Computed values

electron-impact dissociative attachment of IrHF2 gas forming IrHF and F⁻; r²SCAN-D4//ωB97X-D3(BJ) (remark: not checked against measurements; a ground state's spin is unsure); 0 K thermochemical limit for the reaction 1.77 eV
Ti_6/α-cristobalite SiO2(101), F coverage 4.9 per nm², lowest-energy isomer identified, without surface reaction; r²SCAN+rVV10 (remark: this method missed its lab check; an atom lies within the surface; rests on an intact structure that is metastable against reacting with the surface); cluster binding energy per atom vs. separated adatoms on the surface (positive = bound) 2.65 eV; single-atom removal energy, referenced to an isolated adatom on the surface 3.78 eV; excess energy per atom relative to the bulk metal 1.98 eV; per-atom atomization energy of the supported cluster, to free atoms and the bare surface 2.90 eV; dissociation energy into adsorbed 4-atom and 2-atom clusters 3.46 eV; dissociation energy into adsorbed 3-atom and 3-atom clusters 4.34 eV
surface reaction Al(CH3)2(ads) + MoOF4(ads) → Al(CH3)2F(ads) + MoOF3(ads) on Mo(110); RPBE//rev-vdW-DF2 (remark: only an estimate, as no saddle converged); activation energy relative to the separately adsorbed reactants 0.34 eV
low-density a-InGaZnO4 model with ρ = 5.53 g·cm⁻³, interstitial H (charge 0; with a neutral H atom or a hole on O); r²SCAN (remark: not checked against measurements; a learned potential made the glass; such forms are almost never the stable ones; most sites ionize in HSE06); mean overall electron spin resonance rms line width due to In, Ga and H hyperfine structure across 10 sites 17.9 mT; square root of the second central moment of the full In, Ga and H EPR hyperfine pattern, minimum over 10 sites 10.3 mT; σ of the entire EPR pattern (In, Ga and H hfs), max of 10 sites 34.1 mT; 1σ spread over 10 sites in the rms width of the full EPR spectrum due to In, Ga and H hyperfine splittings 7.4 mT
polar o-phase (Pca21) Hf0.5Zr0.5O2 (011) film with 8 layers of metal ions and vacuum on both sides, c as the polar axis, Hf and Zr alternating plane by plane, 2 O removed from each face of the 37 Å² slab cell with 2 F added for each one; r²SCAN+rVV10 (remark: not checked against measurements); mean Bader charge of the cations in cation layer 1 from the face the polarization points toward 2.69 e; mean Bader charge of the cations in cation layer 2 from the face the polarization points toward 2.69 e; mean Bader charge of the cations in cation layer 3 from the face the polarization points toward 2.67 e; mean Bader charge of the cations in cation layer 4 from the face the polarization points toward 2.67 e; mean Bader charge of the cations in cation layer 5 from the face the polarization points toward 2.67 e; mean Bader charge of the cations in cation layer 6 from the face the polarization points toward 2.67 e
Li2PdSb in F-43m, r2SCAN structure; r²SCAN; average Fermi velocity 8.65 ×10⁵ m/s
diamond cubic Si in Fd-3m, Ga on Si's site next to In on Si's site, in its lowest form at each charge; DD-r²SCAN (remark: the pair may not be bound); E(1-/2-) - E_VBM 1.07 eV; pressure coefficient of the energy separation from the VBM up to the (-1/-2) level -3 meV/GPa; pressure coefficient of the depth of the (-1/-2) charge transition level below the conduction band edge -14 meV/GPa
third transition state in the aqueous cleavage of the Ga-P bond of Ga(OH)2(H2O)-PH2 (a cluster model of GaP) by acetic acid, 3 further explicit waters, etchant at 1 mol/L, a path on which the metal first binds the new group; at this point: Ga-P breaks; ωB97M-V/SMD//B3LYP-D4; Ga-P Wiberg bond order (bond to the leaving group) 0.21; IAO charge on the central Ga atom 1.30 e; leaving P atom charge (IAO) 0.12 e